At the rev-vdW-DF2 level, H2 adsorbed on Ru(0001) precovered with 1.9 dmbd per nm² (1.59 nm² cell, dmbd: 2,3-dimethylbutadiene) (remark: an adsorbed state may be short-lived) shows a shortest H–Ru bond length between adsorbate and surface of 1.70 Å and a r(H–H) within the adsorbate of 0.98 Å.